Computed values

Q: What does r²SCAN give for CdSnP2 chalcopyrite (+3% [110]/[001] shear strain)?
A: The E(ε) − E(0) is 3.085 meV/atom and the σ_shear is 1.290 GPa.